r²SCAN predicts that a neutral Ba vacancy in BaITe (C2/m, monoclinic) (30-atom cell, chemical potentials of the pure elements) has a defect formation enthalpy ΔH_f of 5.68 eV.
SevenNet-0 (machine-learned potential) gives a neutral K vacancy in AgCl6K2V (P-3m1, trigonal) (30-atom cell, chemical potentials of the pure elements) a defect formation enthalpy ΔH_f of 3.12 eV.
rVV10 predicts that a neutral S vacancy (next to 2 Ti and 1 W) in MoS8TiW2 (Pmm2, orthorhombic) (24-atom cell, chemical potentials of the pure elements) has a defect formation enthalpy ΔH_f of 2.12 eV.
HSE06+D3(BJ) gives a neutral Se-on-Pt antisite (site 3 of 5) in Pt5Se9Te (P3m1, trigonal) (60-atom cell, chemical potentials of the pure elements) (remark: doubtful: it includes the strain energy of another functional's geometry) a defect formation enthalpy ΔH_f of 2.05 eV.